{"compound": "NiBi2F8", "space_group": "C2/m", "system": "isolated sheet, 2 layers", "method": "rVV10", "remark": "not the ground state; doubtful: this method may have relaxed the cell to another structure than the given one", "ionization potential (IP) [eV]": 7.51}
{"compound": "InGaSSe", "space_group": "Cm", "system": "isolated sheet, 3 layers", "method": "r2SCAN+D3(BJ)", "remark": "doubtful", "EA [eV]": 3.94}
{"compound": "Pt2Cu3Al4", "space_group": "P2/m", "system": "substitutional Co impurity at the Cu site (Co(Cu)) (next to 5 Al, 2 Cu and 3 Pt), 1 in 12", "method": "PBEsol", "substitution energy E_sub [eV]": -0.25}
{"compound": "ZrCuGaSe3", "space_group": "Cmcm", "system": "(110) surface, 10.8 Å film", "method": "HSE12s", "calculated minimum direct band gap [eV]": 1.356}
{"compound": "CaZrO3", "space_group": "Cmcm", "system": "(010) surface, 20.7 Å film", "method": "HISS", "calculated minimum direct band gap [eV]": 3.216}
{"compound": "Mn2AlSi(110) slab", "space_group": "P4/mmm", "system": "4.1 Å film", "method": "HISS", "remark": "doubtful: it includes the strain energy of another functional's geometry", "γ_surf [J/m^2]": 0.07}
{"compound": "YZnPS", "system": "sheet", "method": "PBEsol", "ionization potential (IP) [eV]": 6.20}
{"compound": "NiIn2(010) slab", "space_group": "Fddd", "system": "7.0 Å film", "method": "PBEsol", "vacuum work function [eV]": 4.25}
{"compound": "B-Ta2O5", "system": "neutral H interstitial defect (H(i)), 28-atom cell", "method": "SCAN", "cell spin magnetic moment [Bohr magnetons]": 1, "maximum local spin moment [Bohr magnetons]": 0.375}
{"compound": "NbIr", "space_group": "Pmma", "system": "Ga substituting for Ir (site 1 of 2), 1 in 12", "method": "PBEsol", "remark": "doubtful: the average over energy may be far from the value at the Fermi level itself, and can even change the other way", "density of electronic states g(E) within roughly 0.4 eV on either side of the Fermi level [states/eV per atom]": 0.797}
{"compound": "SnSi6CGe6", "space_group": "P1", "system": "neutral Si vacancy (V(Si)) (site 3 of 6), 28-atom cell, from the pure elements", "method": "HSE06", "remark": "doubtful: it includes the strain energy of another functional's geometry", "E_form [eV]": 1.69}
{"compound": "ZrTi4Pt3Si8", "space_group": "Pm", "system": "substitutional Pd impurity at the Pt site (Pd(Pt)) (site 2 of 3), 1 in 6", "method": "r²SCAN", "substitution energy E_sub [eV]": 0.21}
{"compound": "Hf4CuGa(101) slab", "space_group": "P4/mcc", "system": "8.1 Å film", "method": "HSE06", "density of electronic states g(E) within roughly 0.2 eV on either side of the Fermi level [states/eV per atom]": 0.647}
{"compound": "TiMoN(110) slab", "space_group": "I41md", "system": "4.4 Å film", "method": "PBEsol", "vacuum work function [eV]": 3.71}
{"compound": "Ti6AuGa5", "space_group": "Immm", "method": "PBEsol", "remark": "without LO-TO splitting", "highest-frequency Γ mode without LO–TO splitting [cm-1]": 288}
{"compound": "InAl5P2BiAs3", "space_group": "P1", "method": "r²SCAN", "remark": "doubtful", "directional harmonic mean hole mass ⟨1/m_h*⟩⁻¹ [m_e]": 0.244}
{"compound": "Nb2Mo2S3Se5", "space_group": "P3m1", "system": "substitutional Te impurity at the Se site (Te(Se)) (site 2 of 5), 1 in 15", "method": "PET-OMat-S (machine-learned potential)", "remark": "doubtful: it includes the strain energy of another functional's geometry", "substitution energy E_sub [eV]": 0.54}
{"compound": "CsCl-type IrAl", "system": "substitutional Pd impurity at the Ir site (Pd(Ir)), 1 in 16", "method": "PBEsol", "substitution energy E_sub [eV]": 0.42}
{"compound": "LaIrO5", "space_group": "C2/c", "method": "PBEsol", "remark": "doubtful", "enthalpy of formation [eV per atom]": -1.58}
{"compound": "CeRh2B2C(100) slab", "space_group": "I4/mmm", "system": "3.8 Å film", "method": "PBEsol", "γ_surf [J/m^2]": 2.15}
{"compound": "Zn2Ga3Al6", "space_group": "R-3m", "method": "vdW-DF2", "density of electronic states g(E) within roughly 0.4 eV on either side of the Fermi level [states/eV per atom]": 0.345}
{"compound": "RuAsO4", "space_group": "I41md", "system": "N substituting for O (next to 2 As and 1 Ru), 1 in 16", "method": "HISS", "density of electronic states g(E) within roughly 0.4 eV on either side of the Fermi level [states/eV per atom]": 0.176}
{"compound": "TiPdAu2(001) slab", "space_group": "Pmmn", "system": "9.9 Å film", "method": "r²SCAN", "vacuum work function [eV]": 4.74}
{"compound": "Pd2Ge", "space_group": "P31m", "system": "substitutional Li impurity at the Pd site (Li(Pd)) (11-fold site), 1 in 18", "method": "PBEsol", "substitution energy E_sub [eV]": -0.31}